bixbyite In2O3 (Ia-3), P on O's site, charge +1, atom: In with 4 O at 2.09 to 2.18 Å and 1 P at 2.34 Å, 2.3 Å from the defect by r2SCAN ΔSCF (remark: such values missed their lab check, which had only other elements) => core-level In 3d binding-energy shift (relative to the same site in the perfect crystal) 0.29 eV, core-level In 3d binding-energy shift (relative to the mean over In's sites in the perfect crystal) 0.30 eV, initial-state part of the In 3d shift (relative to the same site in the perfect crystal) 0.65 eV, final-state (screening) part of the In 3d shift (relative to the same site in the perfect crystal) -0.36 eV
a-InGaZnO (In:Ga:Zn = 5:1:6), In atom (neighbours O at 2.09, 2.10, 2.13, 2.19 and 2.20 Å; nearest metal In at 3.00 Å), defect-free, quenched sample 1 by LAK ΔSCF on r2SCAN geometries (remark: not checked against measurements; a learned potential made the glass) => core-level In 3d binding-energy shift (relative to its element's mean in the defect-free film) 0.16 eV
low-density a-InGaZnO₄ model with ρ = 4.75 g·cm⁻³, In atom (with a share of the trapped electrons; neighbours O at 2.03, 2.12 and 2.18 Å; nearest metal Ga at 2.83 Å; 3.03 Å from the defect) at interstitial H (charge -1; as a hydroxyl; nearest metals Ga at 2.6 Å, In at 2.9 Å, In at 3.0 Å, Ga at 3.8 Å and Zn at 3.8 Å) by LAK ΔSCF on r2SCAN geometries (remark: not checked against measurements; a learned potential made the glass; metals trap two of the electrons, and in HSE06 such forms are almost never as stable as charge +1; without the cell's charged background, about 0.2 eV higher per unit of positive charge) => core-level In 3d binding-energy shift (relative to its element's mean in the defect-free film) -0.59 eV
a-InGaZnO (In:Ga:Zn = 10:1:1), In atom (neighbours O at 2.10, 2.11, 2.11 and 2.22 Å; H at 1.97 Å; nearest metal In at 3.24 Å; 1.97 Å from the defect) at an O vacancy holding one H (charge -1; as H on metal; the missing O was bonded to 3 In; nearest metals In at 2.1 Å, In at 2.2 Å, In at 2.4 Å, Ga at 2.9 Å and In at 3.5 Å) by HSE06 ΔSCF on r2SCAN geometries (remark: not checked against measurements; a learned potential made the glass; it may ionize in a larger cell; metals trap two of the electrons, and in HSE06 such forms are almost never as stable as charge +1; includes a lasting rearrangement of the glass; without the cell's charged background, about 0.2 eV higher per unit of positive charge) => core-level In 3d binding-energy shift (relative to its element's mean in the defect-free film) 0.08 eV
amorphous ternary oxide containing indium and zinc in a mole ratio of 5 to 1, In atom (neighbours O at 2.05, 2.07, 2.09 and 2.11 Å; H at 1.93 Å; nearest metal Zn at 3.11 Å; 1.93 Å from the defect) at interstitial H (charge -1; as H on metal; nearest metals In at 1.9 Å, In at 2.3 Å, Zn at 2.6 Å, Zn at 2.9 Å and In at 3.2 Å) by HSE06 ΔSCF on r2SCAN geometries (remark: not checked against measurements; a learned potential made the glass; usually not the lowest form at this charge; without the cell's charged background, about 0.2 eV higher per unit of positive charge) => core-level In 3d binding-energy shift (relative to its element's mean in the defect-free film) -0.80 eV
amorphous In-Ga oxide (In:Ga = 1:1), In atom (with a share of the trapped electrons; neighbours O at 2.11, 2.15 and 2.20 Å; nearest metal Ga at 2.62 Å; 1.71 Å from the defect) at an O vacancy (charge 0; the missing O was bonded to 2 In and 1 Ga; nearest metals Ga at 1.5 Å, In at 1.7 Å, In at 2.7 Å, Ga at 3.1 Å and Ga at 3.2 Å) by HSE06 ΔSCF on r2SCAN geometries (remark: not checked against measurements; a learned potential made the glass) => core-level In 3d binding-energy shift (relative to its element's mean in the defect-free film) -0.05 eV
a-InGaZnO (In:Ga:Zn = 3:1:1), In atom (with a share of the trapped electrons; neighbours O at 2.12, 2.12, 2.23, 2.33 and 2.64 Å; nearest metal In at 2.78 Å; 3.52 Å from the defect) at interstitial H (charge -1; as a hydroxyl; nearest metals Zn at 2.5 Å, Ga at 2.5 Å, Zn at 2.5 Å, In at 2.6 Å and In at 2.8 Å) by LAK ΔSCF on r2SCAN geometries (remark: not checked against measurements; a learned potential made the glass; it may ionize in a larger cell; metals trap two of the electrons, and in HSE06 such forms are almost never as stable as charge +1; includes a lasting rearrangement of the glass; without the cell's charged background, about 0.2 eV higher per unit of positive charge) => core-level In 3d binding-energy shift (relative to its element's mean in the defect-free film) -0.52 eV
a-InGaZnO (In:Ga:Zn = 2:1:1), In atom (neighbours O at 2.10, 2.12, 2.28, 2.32 and 2.34 Å; H at 1.82 Å; nearest metal In at 3.15 Å; 1.81 Å from the defect) at an O vacancy holding one H (charge -1; as H on metal; the missing O was bonded to 3 In and 1 Ga; nearest metals In at 1.8 Å, In at 2.4 Å, Ga at 2.6 Å, In at 3.5 Å and In at 3.6 Å) by LAK ΔSCF on r2SCAN geometries (remark: not checked against measurements; a learned potential made the glass; it may ionize in a larger cell; metals trap two of the electrons, and in HSE06 such forms are almost never as stable as charge +1; includes a lasting rearrangement of the glass; without the cell's charged background, about 0.2 eV higher per unit of positive charge) => core-level In 3d binding-energy shift (relative to its element's mean in the defect-free film) -0.33 eV
amorphous InGa₃Zn₂O₈ capped with amorphous HfO₂, In atom (bonded to 6 O at 2.03 to 2.48 Å; 3.9 Å from the defect's centre; 3.6 Å into the amorphous InGa3Zn2O8 from the interface) at C on O's site with added H (charge +3; 0.7 Å into the amorphous InGa3Zn2O8 from the interface) in a stack by PBEsol ΔSCF on HSE06 geometries (remark: atoms' shifts narrowly missed their lab check; one small model of the interface; includes a wider rearrangement of the stack; atoms move off their sites; a lower structure may be missing) => core-level In 3d binding-energy shift (relative to the same atom without the defect) 0.51 eV, initial-state part of the In 3d shift (relative to the same atom without the defect) 0.54 eV, final-state (screening) part of the In 3d shift (relative to the same atom without the defect) -0.03 eV
a-InGaZnO (In:Ga:Zn = 3:2:1), In atom (neighbours O at 2.12, 2.16, 2.16 and 2.22 Å; H at 1.79 Å; nearest metal In at 3.23 Å; 1.79 Å from the defect) at an O vacancy holding one H (charge -1; as H on metal; the missing O was bonded to 2 In, 1 Ga and 1 Zn; nearest metals Ga at 2.1 Å, In at 2.1 Å, Zn at 2.4 Å, In at 2.5 Å and In at 3.6 Å) by HSE06 ΔSCF on r2SCAN geometries (remark: not checked against measurements; a learned potential made the glass; metals trap two of the electrons, and in HSE06 such forms are almost never as stable as charge +1; includes a lasting rearrangement of the glass; without the cell's charged background, about 0.2 eV higher per unit of positive charge) => core-level In 3d binding-energy shift (relative to its element's mean in the defect-free film) -0.29 eV
a-InGaZnO (In:Ga:Zn = 3:1:2), In atom (neighbours O at 2.11, 2.11, 2.13, 2.13 and 2.28 Å; nearest metal Zn at 3.02 Å), defect-free, quenched sample 4 by HSE06 ΔSCF on r2SCAN geometries (remark: not checked against measurements; a learned potential made the glass) => core-level In 3d binding-energy shift (relative to its element's mean in the defect-free film) 0.31 eV
a-InGaZnO (In:Ga:Zn = 2:1:2), In atom (neighbours O at 2.06, 2.17, 2.22 and 2.34 Å; H at 1.93 and 1.94 Å; nearest metal In at 2.88 Å; 1.93 Å from the defect) at an O vacancy holding two H (charge 0; as two H on metals; the missing O was bonded to 2 In and 2 Zn; nearest metals In at 2.2 Å, In at 2.2 Å, Zn at 2.6 Å, Zn at 3.1 Å and In at 3.7 Å) by HSE06 ΔSCF on r2SCAN geometries (remark: not checked against measurements; a learned potential made the glass) => core-level In 3d binding-energy shift (relative to its element's mean in the defect-free film) -0.41 eV
a-InGaZnO (In:Ga:Zn = 4:2:3), nearest metal to an H on metal at an O vacancy holding two H (charge 0) by HSE06 ΔSCF on r2SCAN geometries (remark: not checked against measurements; a learned potential made the glass) => core-level In 3d binding-energy shift (relative to its element's mean in the defect-free film, mean over 8 sites where that is In) -0.03 eV, core-level In 3d binding-energy shift (relative to its element's mean in the defect-free film, lowest of 8 sites where that is In) -0.30 eV, core-level In 3d binding-energy shift (relative to its element's mean in the defect-free film, highest of 8 sites where that is In) 0.12 eV, scatter (1σ) of the core-level In 3d binding-energy shift (over 8 sites where that is In) 0.14 eV
amorphous ternary oxide containing indium and gallium in a mole ratio of 3 to 1, In atom (with a share of the trapped electrons; neighbours O at 2.20, 2.22, 2.32 and 2.45 Å; nearest metal In at 3.05 Å; 3.1 Å from the defect) at interstitial H (charge -1; as a hydroxyl; nearest metals In at 2.6 Å, Ga at 2.6 Å, In at 2.8 Å, In at 2.8 Å and In at 3.1 Å) by r2SCAN ΔSCF (remark: not checked against measurements; a learned potential made the glass; it may ionize in a larger cell; metals trap two of the electrons, and in HSE06 such forms are almost never as stable as charge +1; includes a lasting rearrangement of the glass; without the cell's charged background, about 0.2 eV higher per unit of positive charge) => core-level In 3d binding-energy shift (relative to its element's mean in the defect-free film) -0.71 eV
amorphous In-Zn oxide (In:Zn = 1:2), In atom (with a share of the trapped electrons; neighbours O at 2.07, 2.11, 2.26 and 2.33 Å; nearest metal In at 3.05 Å; 2.78 Å from the defect) at interstitial H (charge -1; as a hydroxyl; nearest metals Zn at 2.4 Å, Zn at 2.5 Å, In at 2.6 Å, In at 2.6 Å and In at 2.8 Å) by LAK ΔSCF on r2SCAN geometries (remark: not checked against measurements; a learned potential made the glass; it may ionize in a larger cell; metals trap two of the electrons, and in HSE06 such forms are almost never as stable as charge +1; includes a lasting rearrangement of the glass; without the cell's charged background, about 0.2 eV higher per unit of positive charge) => core-level In 3d binding-energy shift (relative to its element's mean in the defect-free film) -0.59 eV
InP, V_P-Hᵢ complex, charge 0, atom: In with 1 H at 2.01 Å and 3 P at 2.53 to 2.60 Å, 2.0 Å from the defect by r2SCAN ΔSCF (remark: such values missed their lab check, which had only other elements; one k-point can split like atoms by about 0.3 eV) => core-level In 3d binding-energy shift (relative to the perfect crystal) 0.31 eV, initial-state part of the In 3d shift (relative to the perfect crystal) 0.34 eV, final-state (screening) part of the In 3d shift (relative to the perfect crystal) -0.03 eV
amorphous In-Ga oxide (In:Ga = 2:1), In atom (neighbours O at 2.03, 2.12, 2.14, 2.14, 2.48 and 2.52 Å; nearest metal Ga at 3.16 Å; 2.4 Å from the defect) at interstitial H (charge +1; as a hydroxyl; nearest metals Ga at 2.4 Å, In at 2.4 Å, Ga at 2.6 Å, Ga at 2.6 Å and In at 2.8 Å) by LAK ΔSCF on r2SCAN geometries (remark: not checked against measurements; a learned potential made the glass; includes a lasting rearrangement of the glass; without the cell's charged background, about 0.2 eV higher per unit of positive charge) => core-level In 3d binding-energy shift (relative to its element's mean in the defect-free film) 0.24 eV
amorphous HfO2 on amorphous InGaZnO4, In atom (bonded to 6 O at 2.05 to 2.38 Å; 5.5 Å into the amorphous InGaZnO4 from the interface) in a stack by HSE06 ΔSCF (remark: atoms' shifts narrowly missed their lab check; one small model of the interface) => core-level In 3d binding-energy shift (relative to the mean line inside the amorphous InGaZnO4) -0.02 eV
a-InGaZnO (In:Ga:Zn = 4:1:1), In atom (neighbours O at 2.12, 2.14, 2.15 and 2.15 Å; H at 1.81 Å; nearest metal In at 3.17 Å; 1.81 Å from the defect) at interstitial H (charge -1; as H on metal; nearest metals In at 1.8 Å, In at 2.0 Å, In at 2.4 Å, In at 3.2 Å and In at 3.6 Å) by r2SCAN ΔSCF (remark: not checked against measurements; a learned potential made the glass; the structure isn't a minimum in HSE06; usually not the lowest form at this charge; includes a lasting rearrangement of the glass; without the cell's charged background, about 0.2 eV higher per unit of positive charge) => core-level In 3d binding-energy shift (relative to its element's mean in the defect-free film) 0.17 eV
amorphous In-Ga-Zn oxide (In:Ga:Zn = 1:1:2), In atom (with a share of the trapped electrons; neighbours O at 2.12, 2.35 and 2.44 Å; nearest metal Zn at 2.85 Å; 2.89 Å from the defect) at interstitial H (charge -1; as a hydroxyl; nearest metals Zn at 2.3 Å, Zn at 2.5 Å, Zn at 2.6 Å, In at 2.9 Å and Zn at 2.9 Å) by r2SCAN ΔSCF (remark: not checked against measurements; a learned potential made the glass; it may ionize in a larger cell; metals trap two of the electrons, and in HSE06 such forms are almost never as stable as charge +1; includes a lasting rearrangement of the glass; without the cell's charged background, about 0.2 eV higher per unit of positive charge) => core-level In 3d binding-energy shift (relative to its element's mean in the defect-free film) -0.59 eV